Task: estimate the r2SCAN result for Mo replacing Bi (site 2 of 2) in Bi₂Ca₂O₇ [Imma] (substituted fraction x = 1/8).
Answer: lattice constant a 7.638 Å, lattice constant b 10.63 Å, lattice constant c 7.610 Å, mean distance from the doped site to its 6 nearest neighbours 1.907 Å and change in volume per atom -0.599 %

Task: estimate the PBEsol result for Ga₂CuLiSe₄ [I-42m].
Answer: volume 21.9 Å³/atom

Task: estimate the r2SCAN result for Li₃K₅O₄ [P-43m].
Answer: electron effective mass 0.46 m_e

Task: estimate the PET-MAD-S 1.6 (machine-learned potential) result for Hf replacing Sc in Al₃ZnSc₂ [R-3m] (substituted fraction x = 1/8).
Answer: substitution energy 0.33 eV

Task: estimate the SCAN+rVV10 result for Bi₂Te₂O [C2/m].
Answer: volume 27.6 Å³/atom

Q: What does vdW-DF2 give for ScZrIn [I4mm]?
A: The density of states within about 0.2 eV of the Fermi level is 0.721 states/eV per atom and the mean Fermi velocity is 3.435 10⁵ m/s.

Task: estimate the r2SCAN result for a (001)-oriented surface of Al₂Au₈Mg [C2/m] (d_slab = 12.4 Å).
Answer: density of states within about 0.2 eV of the Fermi level 0.258 states/eV per atom

Task: estimate the r2SCAN result for CoFe₂Si [I4/mmm].
Answer: density of states within about 0.4 eV of the Fermi level 0.760 states/eV per atom, spin polarisation near the Fermi level -56.32 % and largest spin moment on one atom 2.374 μB

Task: estimate the r2SCAN+rVV10 result for a (001)-oriented surface of Cr₂Hf₃N₅ [I4/mmm] (d_slab = 10.9 Å).
Answer: surface energy 1.43 J/m2

Q: What does PBEsol give for a (110)-oriented surface of NiPt₂CoFe₄ [P4mm] (d_slab = 7.5 Å)?
A: The surface energy is 2.57 J/m2.

Task: estimate the r2SCAN+SOC result for a neutral W antisite on the Mo site (next to 1 Ge and 9 Si) in Mo₂W₂GeSi₇ [P4mm] (48-atom simulation cell, with respect to the elemental phases) (remark: doubtful: it includes the strain energy of another functional's geometry).
Answer: formation energy 0.57 eV

Q: What does PBEsol give for a (10-10) film of MgIn2As2 (about 10 Å thick (on the ordered crystal's own axes), with Al for the outermost In)?
A: The mean distance to the nearest neighbour is 2.590 Å, the height between the outermost atoms is 9.595 Å and the distance from a replaced site to the nearest atom of the rest of the film is 2.429 Å.

Task: estimate the HSE06 result for a neutral P antisite on the Ge site in Rh₂CaGeP [I4mm] (25-atom supercell).
Answer: density of states within about 0.4 eV of the Fermi level 0.364 states/eV per atom

Task: estimate the PBEsol result for MgLa2PtO6 [P21/c] (remark: doubtful).
Answer: electron effective mass 1.95 m_e

Task: estimate the HSE06 result for the (001) surface of Al2VO5 [Cmcm] (4.8 Å film).
Answer: calculated band gap 2.34 eV

Q: What does r2SCAN give for a neutral O vacancy in Mn2O3 [Ia-3] (40-atom cell, O-rich)?
A: The formation energy is 3.65 eV.

Task: estimate the r2SCAN+D3(BJ) result for a (001)-oriented surface of W₂Ca₂N₅ [C2/m] (d_slab = 17.1 Å).
Answer: calculated band gap 0.00 eV

Q: What does optB86b-vdW give for SnCa₂Te₃ [P-3m1]?
A: The hole mass (harmonic mean over directions) is 0.345 m_e.

Q: What does HSE06 give for Fe replacing Zn (site 4 of 4) in Zn₂HgSe₃ [P3m1] (substituted fraction x = 1/12)?
A: The calculated gap between filled and empty levels is 0.602 eV, the net spin moment of the cell is 4 μB and the largest spin moment on one atom is 3.534 μB.

Task: estimate the r2SCAN result for a neutral Si antisite on the Al site in a sheet of AlPSiS (48-atom supercell) (remark: doubtful).
Answer: work function 4.26 eV

Q: What does r2SCAN+rVV10 give for HgZnS2 [I-42d]?
A: The calculated widest gap near the Fermi level is 0.970 eV and the calculated gap between filled and empty levels is 0.970 eV.

Q: What does r2SCAN+rVV10 give for a neutral missing Ga atom in GaAu₂Mn [Fm-3m] (32-atom supercell)?
A: The density of states within about 0.4 eV of the Fermi level is 0.348 states/eV per atom, the spin polarisation near the Fermi level is -15.92 %, the net spin moment of the cell is 34.29 μB and the largest spin moment on one atom is 4.333 μB.

Task: estimate the HSE06 result for a (110)-oriented surface of GaRhO₄ [I4₁md] (d_slab = 11.2 Å) (remark: doubtful: it includes the strain energy of another functional's geometry).
Answer: surface energy 1.30 J/m2

Task: estimate the PBEsol result for a (110)-oriented surface of Ni₅Sc₄Ca [P4/mmm] (d_slab = 6.7 Å).
Answer: density of states within about 0.2 eV of the Fermi level 0.672 states/eV per atom

Q: What does TPSS give for AuNaI₃ [C2/m] (remark: doubtful: it includes the strain energy of another functional's geometry)?
A: The formation energy is -0.58 eV/atom.

Q: What does r2SCAN give for Ti replacing Sc in CoZrScGe₂ [C2/m] (x_Ti = 16.7%)?
A: The lattice constant a is 9.991 Å, the lattice constant b is 3.948 Å, the lattice constant c is 9.519 Å, the mean distance from the doped site to its 12 nearest neighbours is 2.874 Å and the change in volume per atom is -1.040 %.

Q: What does r2SCAN+D3(BJ)-ATM give for AgYLaCa [P4mm] (remark: doubtful)?
A: The mean Fermi velocity is 2.465 10⁵ m/s.

Task: estimate the HSE06 result for Te substituting for S (site 2 of 3) in La3CuSiS7 [P63] (1 in 14) (remark: doubtful: it includes the strain energy of another functional's geometry).
Answer: substitution energy 1.49 eV

Task: estimate the HSE06 result for Sn₂Au₂PdSb₂ [C2/m] (remark: doubtful: it includes the strain energy of another functional's geometry).
Answer: formation energy -0.24 eV/atom

Q: What does PBEsol give for Ni₂MoHg [P4/mmm]?
A: The elastic constant C33 is 227.4 GPa, the elastic constant C44 is 85.04 GPa, the Poisson's ratio (Hill average) is 0.337, the longitudinal speed of sound in a polycrystal is 4.745 km/s, the transverse speed of sound in a polycrystal is 2.354 km/s and the elastic Debye temperature is 327.8 K.

Q: What does vdW-DF2 give for Hf replacing Sc in Cr₄TaSc [F-43m] (substituted fraction x = 1/4)?
A: The density of states within about 0.4 eV of the Fermi level is 0.697 states/eV per atom.

Q: What does PBEsol give for a (11-20)-oriented surface of Al₄P₃As [P3m1] (d_slab = 3.9 Å)?
A: The surface energy is 0.74 J/m2.